When MgTe (phase not stated) is measured, the formation enthalpy is -209.3 kJ/mol (298.15 K). r2SCAN gives MgTe (F4̄3m) an E_form of -1.06 eV per atom.

When ZnTe (F-43m) is measured, the formation enthalpy is -117.6 kJ/mol. PBEsol gives ZnTe (remark: doubtful: it includes the strain energy of another functional's geometry) an E_form of -0.39 eV per atom.

LDA predicts that InGa₂PAs₂ (Imm2) (remark: doubtful: it includes the strain energy of another functional's geometry) has an E_form of -0.27 eV per atom.

PET-OMAD-S (machine-learned potential) gives a 2D form of berndtite (SnS₂) (P3̄m1) (1 monolayer) (remark: doubtful: it includes the strain energy of another functional's geometry) an E_form of -0.43 eV per atom.

When Cu2GeSe3 (Imm2) is measured, the formation enthalpy is -173.9 kJ/mol (298 K, EMF). PBE predicts that orthorhombic Cu2GeSe3 (Imm2) has an E_form of -0.24 eV per atom.

Experimentally, TiSi2 (orthorhombic, Fddd) has a formation enthalpy of -42.9 kcal/mol. rVV10 predicts that C49 TiSi₂ (remark: doubtful: it includes the strain energy of another functional's geometry) has an E_form of -0.43 eV per atom.

PET-OMat-S (machine-learned potential) gives In₄AlGaP₃As₃ (Cm) an E_form of -0.28 eV per atom.

SevenNet-0 (machine-learned potential) predicts that YNi2Si2 (I4/mmm) has an E_form of -0.87 eV per atom.

r2SCAN predicts that Cs₄SnGeI₇Cl₅ (P1) has an E_form of -1.38 eV per atom.

r2SCAN predicts that Cd2ZnHgSSe3 (Pm) (remark: doubtful: it includes the strain energy of another functional's geometry) has an E_form of -0.66 eV per atom.

PBEsol gives Cu₅NiO₈ (R3̄m) (remark: doubtful: it includes the strain energy of another functional's geometry) an E_form of -0.58 eV per atom.

PET-OMat-S (machine-learned potential) predicts that ZrPt₂Se₃Te₃ (Cm) (remark: doubtful: it includes the strain energy of another functional's geometry) has an E_form of -0.60 eV per atom.

PET-OMat-S (machine-learned potential) predicts that VSSe (P3m1) (remark: doubtful: it includes the strain energy of another functional's geometry) has an E_form of -0.76 eV per atom.

PBE gives TiIrSi₂ (Pmn2₁) (remark: doubtful: it includes the strain energy of another functional's geometry) an E_form of -0.58 eV per atom.

TPSS gives Al₈N₂As₄SbP (Fmm2) (remark: doubtful: it includes the strain energy of another functional's geometry) an E_form of -0.44 eV per atom.

PET-OMat-S (machine-learned potential) predicts that In₂SeS (P3̄m1) (remark: doubtful: it includes the strain energy of another functional's geometry) has an E_form of -0.51 eV per atom.

optB88-vdW gives a 2D form of MnBi₂Te₄ (R3̄m) (1 monolayer) (remark: doubtful: it includes the strain energy of another functional's geometry) an E_form of -0.11 eV per atom.

r2SCAN predicts that MgTaVO₆ (Amm2) has an E_form of -2.74 eV per atom.

PET-MAD-S 1.6 (machine-learned potential) gives RbLi₂Au₃ (P3̄m1) an E_form of -0.38 eV per atom.

MACE-MPA-0 (machine-learned potential) gives Ti₅Nb₂C₃N₄ (R3m) an E_form of -1.22 eV per atom.

r2SCAN+rVV10 predicts that TiW2SnS8 (C2/m) (remark: doubtful: it includes the strain energy of another functional's geometry) has an E_form of -0.82 eV per atom.

LDA predicts that WGeSi (Cm) (remark: doubtful: it includes the strain energy of another functional's geometry) has an E_form of -0.21 eV per atom.

Measurements on TaS2 (phase not stated) find a formation enthalpy of -354 kJ/mol (298.15 K). PET-OMat-S (machine-learned potential) gives 1T-TaS₂ (remark: doubtful: it includes the strain energy of another functional's geometry) an E_form of -1.03 eV per atom.

PBE+D3(BJ) gives CuSnO₂ (P4mm) an E_form of -0.78 eV per atom.